{"compound": "Sr4O2SBr2", "space_group": "C2/m", "method": "HISS", "calculated band gap [eV]": 4.1}
{"compound": "Ca2IrNi", "space_group": "R3m", "method": "rVV10", "formation energy per atom [eV/atom]": -0.3}
{"compound": "TiZrTe₄", "space_group": "P2/m", "system": "-3% uniaxial strain along [001], other dimensions held", "method": "r2SCAN+D3(BJ)", "remark": "doubtful", "density of states N(E) averaged over approximately EF ± 0.2 eV [states/eV per atom]": 0.306}
{"compound": "SrCs₂F₄", "space_group": "I4/mmm", "system": "at 2 GPa", "method": "PBEsol", "remark": "without LO-TO splitting", "maximum zone-center phonon frequency (no LO-TO splitting) [cm⁻¹]": 404}
{"compound": "half-Heusler AlLiGe", "method": "AM05", "formation energy per atom [eV/atom]": -0.3}
{"compound": "SnIn₂MgAs₄", "space_group": "I4̄2m", "method": "PBEsol+D3(BJ)", "cell volume per atom [Å3/atom]": 27}
{"compound": "ScTiP2", "space_group": "I41/amd", "system": "on the lattice of ScHfP2", "method": "r2SCAN", "density of states N(E) averaged over approximately EF ± 0.2 eV [states/eV per atom]": 0.493}
{"compound": "NaCl-type BaTe", "method": "PBEsol", "static relative permittivity": 13}
{"compound": "Tl2HgSiSe4", "space_group": "I-42m", "system": "+1.5% biaxial strain in the (100) plane", "method": "PBEsol", "energy difference ΔE with respect to the unstrained lattice [meV per atom]": 2.070, "average in-plane stress (tensile positive) [GPa]": 0.830}
{"compound": "Ag₃CrS₄", "space_group": "P4̄3m", "system": "on the lattice of CrAg3Se4", "method": "PBEsol", "lowest zone-centre optic mode frequency (negative when imaginary) [cm⁻¹]": 46.97}
{"compound": "ZrTl₃Y₃Te₈", "space_group": "R3̄m", "method": "rMS-RPBEl", "formation energy per atom [eV/atom]": -1.1}
{"compound": "CuNi₂Hf", "space_group": "I4̄m2", "method": "PBEsol", "elastic constant C13 [GPa]": 132.8, "elastic constant C33 [GPa]": 276.3, "elastic constant C44 [GPa]": 90.81, "unscreened plasma energy averaged over polarisation directions [eV]": 4.466, "bare in-plane plasma frequency ωp,ab [eV]": 4.901, "direction-averaged resistivity scaling figure of merit (ρ0λ) [10⁻¹⁶ Ω m²]": 15.05}
{"compound": "MgPd5", "space_group": "Cmmm", "system": "at 4.5 GPa", "method": "HSE06", "remark": "without LO-TO splitting", "maximum zone-center phonon frequency (no LO-TO splitting) [cm⁻¹]": 268}
{"compound": "LiS", "space_group": "P-1", "method": "PBEsol", "static relative permittivity": 10}
{"compound": "HgMgSe₂", "space_group": "I4̄2d", "method": "LDA", "remark": "doubtful: it includes the strain energy of another functional's geometry", "formation energy per atom [eV/atom]": -0.7}
{"compound": "TiNbHf₂N₄", "space_group": "Pmm2", "method": "SevenNet-0 (machine-learned potential)", "remark": "without LO-TO splitting", "maximum zone-center phonon frequency (no LO-TO splitting) [cm⁻¹]": 516}